compound  symmetry  case  functional  remark  result
BaAuInGa2  Imm2  -  MACE-MPA-0 (machine-learned potential)  without LO-TO splitting  highest optical phonon frequency at Γ 150 cm^-1
Sb2O2Se  P21/m  -  r2SCAN+D3(BJ)  doubtful  hole effective mass (harmonic mean over directions) 0.904 m_0
MgPb4S5  R-3m, no. 166  -  MACE-MPA-0 (machine-learned potential)  -  formation energy -0.68 eV per atom
CaCdAl8O14  C2  -  r2SCAN meta-GGA  -  theoretical density 3.336 g/cm3; ⟨d_NN⟩ 1.793 angstrom; length of lattice vector a 12.72 angstrom; cell length b 8.871 angstrom; cell parameter along the c axis 5.428 angstrom; lattice angle β of the conventional cell 105.8 deg
Al7NP3As3  R3m, no. 160  -  DFT (PBEsol)  doubtful: the gap is so narrow that the bands may be inverted  hole effective mass (harmonic mean over directions) 0.270 m_0
NbV3Hf2N6  P-6m2, no. 187  on the lattice of Hf2Ta3NbN6  r2SCAN meta-GGA  -  electron-phonon resistivity at 300 K 81.1 uOhm cm
GeSi2C2Sn  P3m1, no. 156  -  r2SCAN-L  -  density of states within about 0.2 eV of the Fermi energy 0.126 states/eV per atom
Au5Hf  P-62m, no. 189  -  HSE06 hybrid DFT  -  incompressibility 153 GPa
Hf2InN  R-3m  -  r2SCAN meta-GGA  -  density of states within about 0.2 eV of the Fermi energy 0.356 states/eV per atom; average Fermi velocity 4.840 10⁵ m/s
Mo4CaBaO8  Amm2, no. 38  +1.2% uniaxial strain along [001]  r2SCAN meta-GGA  -  longest Ca bond length in the first coordination shell 2.602 angstrom
ScAlN2  P-4m2  at 4.5 GPa  DFT (PBEsol)  -  minimum optical phonon frequency ω_min at the Γ point (imaginary modes negative) 267.4 cm^-1; average lattice thermal conductivity at 300 K 86.05 W/m-K; κ_lat ⊥ c at 300 K 101.4 W/m-K; lattice contribution to the c-axis thermal conductivity at 300 K 55.31 W/m-K; lattice thermal conductivity (κ_xx + κ_yy + κ_zz)/3 at 300 K with one isotope per element 86.12 W/m-K
Al2TeSe  P-6m2, no. 187  -  HSE06+D3  without LO-TO splitting  highest optical phonon frequency at Γ 457 cm^-1